With r²SCAN+rVV10, we obtain for Pb substituting for Bi in a sheet of Bi2Sb2S3Te3 (1 in 4) (remark: doubtful: it includes the strain energy of another functional's geometry) a substitution energy E_sub of -0.06 eV.